Simulation summary

perturbation theory (r2SCAN) gives Ag2MgSiS4 (space group I-42m) a high-frequency dielectric constant ε∞ used in the AMSET calculation of 5.3.